{"compound": "ReMo₃S₄Se₄", "space_group": "Imm2", "system": "W_Mo center (next to 4 S and 2 Se), 1 in 6", "method": "DFT (LDA)", "remark": "doubtful: it includes the strain energy of another functional's geometry", "substitution energy [eV]": 0.35}
{"compound": "CoTiSi", "space_group": "P-62m", "system": "Mg_Co center, 1 in 9", "method": "DFT-HSE06", "substitution energy [eV]": 1.36}
{"compound": "rhombohedral Sb2Te3", "space_group": "R-3m", "system": "Co substituting for Sb, 1 in 14", "method": "rVV10", "substitution energy [eV]": 0.95}
{"compound": "AlGa₄P₃Sb₂", "space_group": "Cm", "system": "Pb_Ga center (site 2 of 4), 1 in 12", "method": "DFT (LDA)", "remark": "doubtful: it includes the strain energy of another functional's geometry", "substitution energy [eV]": 1.75}
{"compound": "MoW₂Se₂Te₄", "space_group": "P-6m2", "system": "Nb_Mo center, 1 in 4", "method": "r2SCAN+rVV10", "substitution energy [eV]": -1.13}
{"compound": "GaZnSc₂", "space_group": "P4/mmm", "system": "Pb_Ga center, 1 in 8", "method": "r2SCAN+SOC", "substitution energy [eV]": 0.69}
{"compound": "Cu₂LuO₄", "space_group": "I4₁/a", "system": "Hg_Cu center, 1 in 8", "method": "AM05", "remark": "doubtful: it includes the strain energy of another functional's geometry", "substitution energy [eV]": 0.87}
{"compound": "ScNa₂SbTe₄", "space_group": "P2/m", "system": "Ti_Sb center, 1 in 4", "method": "SCAN+rVV10", "remark": "doubtful: it includes the strain energy of another functional's geometry", "substitution energy [eV]": -1.59}
{"compound": "CsCo2Se2", "space_group": "I4/mmm", "system": "Te substituting for Se, 1 in 10", "method": "DFT-HSE06", "remark": "doubtful: it includes the strain energy of another functional's geometry", "substitution energy [eV]": 0.42}
{"compound": "4H-germanium", "system": "Pd_Ge center (site 2 of 2), 1 in 32", "method": "SevenNet-l3i5 (machine-learned potential)", "substitution energy [eV]": 0.65}
{"compound": "SnZr₃N", "space_group": "Cmcm", "system": "O_N center, 1 in 6", "method": "DFT-PBEsol", "substitution energy [eV]": -1.29}
{"compound": "TaLaBa₂O₆", "space_group": "R-3", "system": "Ca_Ta center, 1 in 4", "method": "BLYP", "remark": "doubtful: it includes the strain energy of another functional's geometry", "substitution energy [eV]": 8.01}
{"compound": "TiRh3", "space_group": "Pm-3m", "system": "Zn substituting for Rh, 1 in 24", "method": "DFT-r2SCAN", "substitution energy [eV]": -0.07}
{"compound": "calcium scandium oxide", "space_group": "I4₁/amd", "system": "Se_O center, 1 in 16", "method": "DFT-r2SCAN", "substitution energy [eV]": 3.92}
{"compound": "CaAl2O4", "space_group": "P21/m", "system": "Ce substituting for Ca, 1 in 4", "method": "DFT-r2SCAN", "remark": "doubtful: it includes the strain energy of another functional's geometry", "substitution energy [eV]": 1.81}
{"compound": "Ca2RhPt3Si4", "space_group": "C222", "system": "Ge substituting for Si (site 3 of 3), 1 in 12", "method": "DFT-PBEsol", "substitution energy [eV]": 0.46}
{"compound": "hafnium trisulphide", "space_group": "P2₁/m", "system": "Sb_S center (site 3 of 3), 1 in 24", "method": "r2SCAN+D3(BJ)", "substitution energy [eV]": 4.00}
{"compound": "InSc₃Y₂N₆", "space_group": "P2/m", "system": "C_N center (next to 4 Sc and 2 Y), 1 in 12", "method": "DFT-PBEsol", "substitution energy [eV]": 3.95}
{"compound": "alpha-NiMoO4", "space_group": "C2/m", "system": "Nb substituting for Mo (site 1 of 2), 1 in 4", "method": "DFT-HSE06", "remark": "doubtful: it includes the strain energy of another functional's geometry", "substitution energy [eV]": -0.21}
{"compound": "MgCd3Se4", "space_group": "P-43m", "system": "Bi substituting for Se, 1 in 16", "method": "r2SCAN-L", "remark": "doubtful: it includes the strain energy of another functional's geometry", "substitution energy [eV]": 3.09}
{"compound": "Zr₃Hf₂S₇Se₃", "system": "vanadium-for-hafnium substitution (next to 2 S and 4 Se) in a sheet, 1 in 4", "method": "DFT-PBEsol", "remark": "doubtful: the cell isn't fully relaxed", "substitution energy [eV]": 2.60}
{"compound": "ordered GaTe₀.₅S₀.₅", "system": "Sn_Ga center (next to 1 Ga and 3 Te) in a sheet, 1 in 18", "method": "DFT-r2SCAN", "substitution energy [eV]": 1.60}
{"compound": "L12 NbRu3", "space_group": "Pm-3m", "system": "Ir substituting for Ru, 1 in 24", "method": "OFR2", "remark": "doubtful: it includes the strain energy of another functional's geometry", "substitution energy [eV]": -0.80}
{"compound": "CuCaO₂", "space_group": "P4/mmm", "system": "Ta_Ca center, 1 in 8", "method": "DFT-HSE06", "remark": "doubtful: this method may have relaxed the cell to another structure than the given one", "substitution energy [eV]": -1.22}